Calculated properties

When YNi2B2C [I4/mmm] (+1.2% isotropic strain within the (100) plane) is calculated with DFT (LDA), the density of states N(E) averaged over approximately EF ± 0.2 eV is 0.517 states/eV per atom.